Simulation summary

[DD-PBE0 on HSE06 geometries] Si-I, gold–hydrogen complex (Au_Si–H_i), charge -1, spin 1/2, about C1 symmetry, nucleus: H with 1 Au at 1.62 Å, part of the defect, 2.62 Å from the atom with the most spin: isotropic ¹H hyperfine coupling a = -8.38 MHz, axial ¹H hyperfine coupling b (A∥ = a + 2b) = -1.59 MHz, net spin on the atom (in its Voronoi cell) = 0.020 electrons
[DD-PBE0 on HSE06 geometries] 4H-SiC [P63mc], interstitial H next to interstitial N, 4H polytype, charge +1, spin 1/2, about Cs symmetry, nucleus: H with 1 C at 1.09 Å, part of the defect, 1.98 Å from the atom with the most spin: isotropic ¹H hyperfine coupling a = -11.6 MHz, axial ¹H hyperfine coupling b (A∥ = a + 2b) = 5.54 MHz, net spin on the atom (in its Voronoi cell) = 0.009 electrons